DFT results

The nitrogen–silver complex (NO–AgZn) in zinc oxide ZnO (charge +1, spin 1/2, about Cs symmetry, nucleus: Zn with 3 O at 1.94 to 1.96 Å, 3.09 Å from the atom with the most spin, mean of 2 alike) was studied in r2SCAN on HSE06 geometries (remark: this charge is never the stable one; the ground state is unsure; the isotropic part lacks core polarization), where its isotropic ⁶⁷Zn hyperfine coupling a equals -33.7 MHz and its axial ⁶⁷Zn hyperfine coupling b (A∥ = a + 2b) equals -2.37 MHz.